## LaRuGe (space group P4/nmm), neutral ruthenium-site vacancy, relative to the pure elements, supercell of 24 atoms
PBEsol results
defect formation energy: 1.48 eV

## (110) Ta3NbC surface (space group C2/m), d_slab = 12.5 Å
r2SCAN+SOC results
density of states within about 0.2 eV of the Fermi level: 0.748 states/eV per atom